Compound  Symmetry  System  Functional  Remark  Result
ErSi2  P6/mmm  -  LDA  doubtful  DOS near E_F (about ±0.2 eV) 2.663 states/eV per atom; average Fermi velocity 0.953 10⁵ m/s; spin polarization ratio near the Fermi energy -84.27 %
ordered Zr0.5Ti0.5Te2  -  two-dimensional crystal, ε_biax = -0.75% in plane  PBEsol  -  DOS near E_F (about ±0.2 eV) 0.438 states/eV per atom; E_strained − E_unstrained 1.164 meV/atom; avg. in-plane σ_2D (tension > 0) -0.394 N/m